DFT results

SrBeSbF in P4/nmm | r2SCAN | atomic volume: 20 Å^3/atom
BeGa2GeN4 in Pmn21, temperature: 300, mass of: Be, mass: 24.3 | Boltzmann equation in r²SCAN, with Be's mass set to 24.3 | off-diagonal share of the phonon thermal conductivity at room temperature from r2SCAN Boltzmann transport with one atomic species assigned a different mass: 0.24 % | four-phonon contribution to the total scattering rate of heat-carrying phonons at room temperature with one element's mass modified (BTE, r2SCAN): 2.0 % | Λ_50 at room temperature (phonon BTE, r2SCAN, mass of one element changed): 437.7 nm | κ_L along a at room temperature (BTE, r2SCAN, one element's mass modified): 62.05 W/m·K | κ_l,b (300 K, BTE, r2SCAN, mass substitution on one element): 72.10 W/m·K | lattice thermal conductivity along the c axis at room temperature (BTE, r2SCAN, one element's mass modified): 76.66 W/m·K
Na5AgP6O18 in P1, gap: G0W0 | the Bethe-Salpeter equation (on r²SCAN's bands) | BSE binding energy of the lowest singlet exciton: 2.295 eV | energy difference ΔE between the first non-dark singlet state and the lowest singlet state: 0.000 meV | ΔE_ST: 557.6 meV
TiVCo2Sb2 in I-42d | r2SCAN | enthalpy of formation: -0.4 eV per atom